Computed values

## alpha-Al2O3 in R-3c, Tc on Al's site, charge +3, spin 1/2, about C1 symmetry, nucleus: Al with 6 O at 1.79 to 2.11 Å, 2.91 Å from the atom with the most spin
hybrid DFT (HSE06) results
remark: the isotropic part lacks core polarization
a_iso(²⁷Al): 17.4 MHz
axial part b of the aluminum-27 hyperfine interaction (A∥ = A_iso + 2b): 1.77 MHz

## AlN, Ru-on-Al substitution (Ru(Al)), charge +2, spin 1/2, about Cs symmetry, nucleus: Al with 4 N at 1.86 to 1.96 Å, 3.18 Å from the atom with the most spin, mean of 2 alike
DD-PBE0 on HSE06 geometries results
remark: the isotropic part lacks core polarization
a_iso(²⁷Al): 14.7 MHz
axial part b of the aluminum-27 hyperfine interaction (A∥ = A_iso + 2b): 2.25 MHz